Computed values

r²SCAN+rVV10 run on RuAl/Ga0.67Sc0.33N/RuAl stack in short circuit ((0001)-oriented wurtzite film, Al-terminated (001) electrodes), 8 cation planes thick, ordered alloy with zigzag chains of the rarer cation, CsCl-type RuAl strained to fit the film, abrupt single-domain model, at the interface that the polarization points away from (remark: not checked against measurements) finished: areal density of Sc(film)–Al(electrode) contacts = 9.4 per nm², minimum Sc(film)–Al(electrode) interatomic distance d_min = 2.97 angstrom, average Sc(film)–Al(electrode) contact distance = 3.12 angstrom